Computed values

5-layer stack of MoS2 in AbA CaC BcB CaC AcA stacking, site letters run upward through the stack, cations lowercase and anions uppercase by rev-vdW-DF2 with spin-orbit coupling (remark: not checked against measurements) → mean electrostatic potential at layer 2's atoms minus layer 1's (from the bottom) 71.2 mV, mean electrostatic potential at layer 3's atoms minus layer 2's (from the bottom) 61.9 mV, mean electrostatic potential at layer 4's atoms minus layer 3's (from the bottom) -62.1 mV, mean electrostatic potential at layer 5's atoms minus layer 4's (from the bottom) -10.2 mV
5-layer stack of WSe2 in AbA BcB AbA BcB CbC stacking, site letters run upward through the stack, cations lowercase and anions uppercase by HSE06 on r²SCAN+rVV10 geometries (remark: not checked against measurements) → mean electrostatic potential at layer 2's atoms minus layer 1's (from the bottom) -36.0 mV, mean electrostatic potential at layer 3's atoms minus layer 2's (from the bottom) 44.0 mV, mean electrostatic potential at layer 4's atoms minus layer 3's (from the bottom) -44.7 mV, mean electrostatic potential at layer 5's atoms minus layer 4's (from the bottom) -8.2 mV
5-ML WS2 with AbA/BaB/AcA/BaB/AbA interlayer registry, site letters run upward through the stack, cations lowercase and anions uppercase by rev-vdW-DF2 (remark: not checked against measurements) → mean electrostatic potential at layer 2's atoms minus layer 1's (from the bottom) 8.3 mV, mean electrostatic potential at layer 3's atoms minus layer 2's (from the bottom) -59.7 mV, mean electrostatic potential at layer 4's atoms minus layer 3's (from the bottom) 59.7 mV, mean electrostatic potential at layer 5's atoms minus layer 4's (from the bottom) -8.3 mV
a 5-layer stack of BN in Ab Bc Cb Ba Ac stacking, sites lettered from the bottom, anions in capitals by LDA (remark: not checked against measurements) → mean electrostatic potential at layer 2's atoms minus layer 1's (from the bottom) 161.0 mV, mean electrostatic potential at layer 3's atoms minus layer 2's (from the bottom) 6.9 mV, mean electrostatic potential at layer 4's atoms minus layer 3's (from the bottom) 145.6 mV, mean electrostatic potential at layer 5's atoms minus layer 4's (from the bottom) 131.2 mV